Simulation summary

Compound  Symmetry  Case  Functional  Remark  Substitution energy [eV]
marcasite-type RuN2  -  Au dopant on a Ru site, 1 of 8 replaced  PET-OMat-S (machine-learned potential)  -  2.3
intermetallic Ni6CuAl5  C2/m  Rh dopant on a Ni site (next to 7 Al, 1 Cu and 6 Ni), 1 of 12 replaced  HSE06  -  -1.0
intermetallic Mg3La4Ag  P4/mmm  Hg dopant on an Ag site, 1 of 4 replaced  r2SCAN  -  -0.6
scandium germanide (Sc2Ge)  P4/nmm  Sn dopant on a Ge site, 1 of 8 replaced  SOGGA  -  0.4
intermetallic Sr2Pd4Zn3Al  P-4m2  Tl dopant on an Al site, 1 of 4 replaced  PET-MAD-S 1.6 (machine-learned potential)  -  0.6
intermetallic Ti4WRu3  P4/mmm  Ta dopant on a Ti site (8-fold site), 1 of 16 replaced  HSE06  -  0.4
tungsten boride (WB)  C2/c  Pb dopant on a W site, 1 of 14 replaced  HSE06  -  7.4
Sr2Pt4Al3Si  C222  Cd substituting for Al (4-fold site), 1 in 9  PBEsol  -  1.1
TiAu4  C2/m  Ni substituting for Ti, 1 in 6  PBEsol  -  1.9
Cr3AgO8  P-1  Mo substituting for Cr (6-fold site), 1 in 9  PBEsol  doubtful: it relaxed to a cell whose proportions differ from the given one's by over 8%  0.2
Ti5C4O  R-3m  N dopant on a C site (site 1 of 2), 1 of 16 replaced  r2SCAN+rVV10  -  -1.8
β-InSe  P6_3/mmc  Sc dopant on a Se site, 1 of 16 replaced  r2SCAN  doubtful: it includes the strain energy of another functional's geometry  2.2
Sn2Si5Ge7  P1  C dopant on a Ge site (site 2 of 7), 1 of 14 replaced  LDA  doubtful: it includes the strain energy of another functional's geometry  1.4
juangodoyite Na2CuC2O6  -  Mn dopant on a Na site, 1 of 8 replaced  PBEsol  -  1.9
La2Ni2GeSi  P4mm  In dopant on a Si site, 1 of 4 replaced  PET-MAD-S 1.6 (machine-learned potential)  -  0.8
barium copper oxide (Ba2CuO3)  Immm  Re dopant on a Cu site, 1 of 5 replaced  SevenNet-0 (machine-learned potential)  -  -0.8